{"compound": "Ti(SO4)2 (titanium(IV) sulfate)", "space_group": "C2/m", "method": "r2SCAN+rVV10", "mean Bader charge (Ti) [e]": 2.41, "mean Bader charge (S) [e]": 4.03, "mean Bader charge (O) [e]": -1.31}
{"compound": "PdPt3Al4", "space_group": "R3", "method": "r²SCAN", "states at the Fermi level per eV per atom of its element (Pd 4d)": 0.094, "states at the Fermi level per eV per atom of its element (Pt 5d)": 0.13, "states at the Fermi level per eV per atom of its element (Al 3p)": 0.16}
{"compound": "La3Mg2Ag", "space_group": "P4/mmm", "method": "r²SCAN", "volume [Å³ per atom]": 30}
{"compound": "Hf2Co3Cu4", "space_group": "Fmmm", "method": "r²SCAN", "states at the Fermi level per eV per atom of its element (Hf 5d)": 0.67, "states at the Fermi level per eV per atom of its element (Co 3d)": 0.64, "states at the Fermi level per eV per atom of its element (Cu 3d)": 0.097}